| Crystal | Symmetry | System | Theory | Formation enthalpy [eV] |
|---|---|---|---|---|
| trigonal ZnHfN2 | P3m1 | neutral V_{Zn}, zinc chemical potential at its upper limit | DFT-r2SCAN | 3.51 |